First-principles data

CoPd$_5$Cu$_6$ (Immm, orthorhombic)
functional: r2SCAN
net spin moment: 0.00 μB/atom